{"formula": "H2* dissociation to 2 H* on Ru(10-15) pre-covered with 11.8 O atoms/nm²", "case": "lateral cell area: 1.35 nm²", "xc": "optB88-vdW//rev-vdW-DF2", "remark": "not checked against measurements; the search may have missed a lower arrangement of the layer", "ΔEr (each adsorbed species calculated separately) [eV]": 0.22}